Calculated properties

Compound; Symmetry; Case; Method; Remark; ε(0); measured
Ca3P2; P-3m1; -; PBEsol; -; 16.8; -
GaScN2; R-3m; +1% biaxial (0001) strain at constant perpendicular cell length; PBEsol; -; 51.2; -
WSeTe; P-6m2; biaxially strained by +0.75% in the (0001) plane; PBE+D3(BJ); doubtful; 16.1; -
Cd2SeS; Pmn21; +0.5% biaxial strain in the (001) plane; PBE; doubtful; 11.6; -
InSc3N4; Pm-3m; biaxially strained by -2.4% in the (001) plane; PBE; doubtful; 94.4; -
AlGaCu2O4; P-3m1; -; PBE; -; 10.1; -
WN2 (tungsten dinitride); Fd-3m; -; PBE; doubtful; 30.6; -
rock-salt thallium bromide; -; [001] axis strained uniaxially by -1.2%; PBEsol; -; 18.1; unstrained TlBr (CsCl type, Pm-3m): static permittivity 30.6
orthorhombic tridymite (SiO2); C2221; -; PBE; -; 4.0; SiO2 (amorphous, fused quartz): static permittivity 3.9 (at 1 MHz)
nitratine (NaNO3); R-3c; -3% biaxial strain in the (0001) plane; PBE; -; 5.8; unstrained NaNO3 (R-3c): static permittivity 6.85 (292 K, at 200 kHz)
Mg4S2SeTe; P3m1; biaxially strained by -3% in the (0001) plane; PBE; doubtful; 7.3; -
xenotime yttrium phosphate; -; lattice fixed to that of LuPO4; PBEsol; -; 8.5; unstrained YPO4 (xenotime, I41/amd): static permittivity 8.1 (natural mineral)
w-boron nitride; -; [11-20] axis strained uniaxially by -1.6%; PBE; -; 6.8; unstrained BN (phase not stated): static permittivity 4 (ceramic, hot-pressed, approximate)
Zn2SSe; R3m; -; PBEsol; -; 9.7; -
CdCl2 (cadmium chloride); R-3m; lattice fixed to that of CdBr2; PBE+D3(BJ); -; 7.0; -
rutile titanium dioxide; P42/mnm; -2.4% strain along the [001] axis, no transverse cell relaxation; r2SCAN; -; 155.5; unstrained TiO2 (rutile, P42/mnm): static permittivity 100 (298 K)
ZnMgO2; I41/amd; +1% strain along the [100] axis, no transverse cell relaxation; PBEsol; -; 16.6; -
K4SnO4; P-43m; -; PBEsol; -; 16.9; -
LiIO3 (lithium iodate); P63; +2% biaxial (0001) strain at constant perpendicular cell length; PBE; -; 8.2; unstrained LiIO3 (P63): static permittivity 6.6 (for longitudinal-wave transducer element)
YLuO3; P3m1; lattice fixed to that of LaYO3; PBE; -; 118.8; -
α-lead fluoride; Pnma; -; PBEsol; -; 37.6; PbF2 (cubic, Fm-3m): static permittivity 29.3 (temperature doubtful, printed as about 20 K)
beta-lithium antimonide; -; -; PBE; -; 22.8; -
Al2BN3; P3m1; -; r2SCAN; -; 11.1; -
BeZnO2; P3m1; -; PBE; -; 10.3; -